{"compound": "Cu₂HgSiSeS₃", "space_group": "Cm", "method": "GW (G₀W₀@r²SCAN)", "calculated band gap [eV]": 1.34}
{"compound": "LaY₂MgC", "space_group": "P4/mmm", "method": "r2SCAN", "calculated band gap [eV]": 0.00}
{"compound": "Rb3Cu2FeCl9", "space_group": "P-3m1", "method": "HSE06", "calculated band gap [eV]": 0.11}
{"compound": "U₂ZrS₆", "space_group": "C2/m", "method": "r²SCAN+rVV10", "calculated band gap [eV]": 0.31}
{"compound": "Sr₅P₃", "space_group": "P6₃/mcm", "method": "r²SCAN+rVV10", "calculated band gap [eV]": 0.60}
{"compound": "skutterudite CoAs₃", "system": "r2SCAN-optimized structure", "method": "G₀W₀@r²SCAN", "calculated band gap [eV]": 0.34, "experimental value": "band gap 0.18 eV (polycrystal, approximate, thermal activation, hot-pressed, Hall coefficient vs temperature)"}
{"compound": "RbAg₂SbS₄", "space_group": "P3₂21", "system": "geometry: r2SCAN-rVV10", "method": "G₀W₀@r²SCAN", "calculated band gap [eV]": 2.10}
{"compound": "SrZnPF", "space_group": "P4/nmm", "method": "GW (G₀W₀@r²SCAN)", "calculated band gap [eV]": 2.11}